Computed values

| formula | symmetry | case | method | remark | result |
|---|---|---|---|---|---|
| all-amorphous HfO2-on-SiO2 stack | - | O atom (bonded to 3 Hf at 2.04 to 2.11 Å; 4.2 Å from the defect's centre; 1.6 Å into the amorphous HfO2 from the interface) at interstitial H (charge +1; 4.6 Å into the amorphous HfO2 from the interface) in a stack | HSE06 ΔSCF | atoms' shifts narrowly missed their lab check; one small model of the interface | core-level O 1s binding-energy shift (relative to the mean line inside the amorphous HfO2 without the defect) 0.79 eV |
| wurtzite-type ZnO with magnesium substituted on 66.7% of the cation sites | - | (0001) film, ε_xx = ε_yy = +2%, single SQS cell (Mg32Zn16O48), lowest unconstrained switching pathway found, 48 f.u. switched | r2SCAN+rVV10 | not checked against measurements; its saddle is one of uniform reversal | switching barrier 29.6 meV per formula unit |
| gas-phase ion-pair formation e⁻ + Ir(iPr-amd)(CO) → Ir(iPr-amd)⁻ (rearranged) + CO⁺ + e⁻ | - | iPr-amd: N,N'-diisopropylacetamidinato | PBE0-D3(BJ)//ωB97X-D3(BJ) | not checked against measurements; includes a large, rough spin-orbit shift; a ground state's spin is unsure | thermochemical threshold energy at 0 K 16.65 eV |
| t-ZrO2 (001) slab in vacuum (P42/nmc, 8 cation layers) | - | planes indexed in a 3.6 Å × 3.6 Å × 5.2 Å cell, no surface passivation, after in-plane cell relaxation, using pre-relaxation areas | r2SCAN+rVV10 | not checked against measurements; the film left that phase as it relaxed, and what it became depends on the search; the k-mesh can miss a band edge | ionisation energy (mean of both faces) 8.26 eV; electron affinity (mean of both faces) 3.88 eV; calculated band gap (counting any surface states) 4.38 eV |
| otherwise H-covered 4H-SiC(11-20) | - | reaction SiH4(g) → SiH3* + H* (dissociative adsorption; SiH3 goes to the C atom and H to the Si atom) at two bonded surface atoms (bare Si and bare C), 1.07 nm² cell | transition-state theory on r2SCAN+rVV10 | this method missed its lab check on barriers | log10 of the rate of crossing the barrier in s⁻¹ (from the gas at 1 Torr, per free site, 1100 °C) 3.0; log10 of the rate of crossing the barrier in s⁻¹ (from the gas at 1 Torr, per free site, 1350 °C) 3.0; log10 of the rate of crossing the barrier in s⁻¹ (from the gas at 1 Torr, per free site, 1600 °C) 3.0 |
| zinc sulfide (ZnS) | P6_3mc | four-layer ABC-stacked (cubic) inclusion on (0001), two interfaces together, periodic repeat of 56 Å | HSE06 on r2SCAN geometries | not checked against measurements | calculated band gap narrowing 0.025 eV; valence band edge relative to the perfect crystal's 0.000 eV; conduction band edge relative to the perfect crystal's -0.026 eV; calculated band gap without the fault 3.443 eV |
| RuAl(110) surface carrying 4.0 adsorbed iodine atoms per nm², with no adsorbates beforehand | - | reaction I(g) → I(surface), lateral cell area of 1.00 nm² | RPBE//r2SCAN+rVV10 | r2SCAN+rVV10 missed its lab check; r2SCAN+rVV10's magnetism here may be an artefact | mean reaction energy (from zero up to this coverage) -2.62 eV |
| (110) surface of tungsten, initially bare, with 4.7 oxygen atoms added per square nanometer | - | recoil ejection of O from the surface, T = 0 K, cell area A = 0.85 nm², E_recoil = 7.779 eV, outward and ⊥ surface, O bound to 3 substrate W atoms, height −0.01 Å relative to the topmost atom, single trajectory | r2SCAN molecular dynamics | - | gain in potential energy (at 5.76 fs) 1.67 eV; gain in potential energy (at 12.83 fs) 4.47 eV; gain in potential energy (at 22.98 fs) 6.19 eV; gain in potential energy (at 34.59 fs) 6.80 eV; gain in potential energy (at 52.06 fs) 7.12 eV |
| the aqueous equilibrium [Cu(H2O)6]²⁺ + C2H2O2S²⁻ ⇌ [Cu(C2H2O2S)(H2O)3] + 3 H2O | - | ligand, in any protonation state: thioglycolate | ωB97M-V/SMD//B3LYP-D4 with 12 explicit outer waters | this method missed its lab check; the method's mean absolute error on like measurements is 1.8 log units | log10 of the binding constant at 25 °C 14.3; standard Gibbs energy of reaction at 25 °C -81.8 kJ/mol |
| clean Si0.75Ge0.25(001)-(2×1) with a_in-plane = a_Si (ε = −1.0%) | - | reaction Si2H6(g) → Si2H5* + H* (dissociative adsorption) at the two atoms of one dimer (bare Si and bare Si), 2.36 nm² slab cell | transition-state theory on r2SCAN+rVV10 | this method missed its lab check on barriers; one random arrangement of the alloy | log10 of the rate of crossing the barrier in s⁻¹ (from the gas at 1 Torr, per free site, 400 °C) 3.8; log10 of the rate of crossing the barrier in s⁻¹ (from the gas at 1 Torr, per free site, 600 °C) 3.2; log10 of the rate of crossing the barrier in s⁻¹ (from the gas at 1 Torr, per free site, 800 °C) 2.9; log10 of the rate of crossing the barrier in s⁻¹ (from the gas at 1 Torr, per free site, 1000 °C) 2.7; log10 of the rate constant of crossing the barrier in s⁻¹ (from the adsorbed state, 400 °C) 10.5; log10 of the rate constant of crossing the barrier in s⁻¹ (from the adsorbed state, 600 °C) 10.7 |
| the gas-phase dissociative electron attachment e⁻ + AsOF2 → AsF2 + O⁻ | - | - | B2GP-PLYP-D3(BJ)//ωB97X-D3(BJ) | not checked against measurements | thermochemical threshold energy at 0 K 1.80 eV |
| gas-phase reaction BF3 → BF2 + F | - | - | CCSD(T)//PBE0-D3(BJ) | not checked against measurements | bond dissociation enthalpy at 298 K 710.5 kJ/mol |